clean (111) surface of copper, In atom (in C6H15InN; bonded to 2 C, and to 3 Cu of the surface) of reacted (3-dimethylaminopropyl)dimethylindium (split into C6H15InN (on Cu) and CH3 (on Cu)), surface coverage 1.14 nm⁻²
functional: RPBE ΔSCF on r2SCAN+rVV10 geometries
remark: its lab check passed, but had no case like this; its calibration, in a metal, may not carry over; other products may be lower
core-level In 3d5/2 binding energy (from the Fermi level, calibrated to one measured line): 443.71 eV